Computed values

compound & space group & case & functional & result \\
\hline
TaTiN & P4/nmm & - & DFT-PBEsol & ΔE$_f$ -0.90 eV atom⁻¹ \\
Li$_2$AgBiBr$_6$ & #146 & +3% biaxial strain in the (0001) plane & DFT (LDA) & energy difference ΔE with respect to the unstrained lattice 5.828 meV per atom; average in-plane normal stress (+ tensile, − compressive) 1.202 GPa \\